Computed values

bare Cu(111) vs. a-SiO$_{2}$ (4.1 OH/nm²), initial uptake of pentakis(dimethylamido)tantalum after the inhibitor acetylacetone (enol) (100 Pa; a full layer wherever it stays), precursor at 10 Pa by transition-state theory on r²SCAN+rVV10 (no better than guessing on published processes) (remark: this method missed its lab check on sticking probabilities; first steps on ideal surfaces, not a film's selectivity; one patch of a glass that a learned potential made; the slab has a lower form; this approach missed its lab check on selectivity; uptake on Cu(111) may be too high) → log10 of the uptake rate on Cu(111) over that on SiO2 (150 °C) -15.0, log10 of the uptake rate on Cu(111) over that on SiO2 (250 °C) -13.2, log10 of the uptake rate on Cu(111) over that on SiO2 (350 °C) -12.0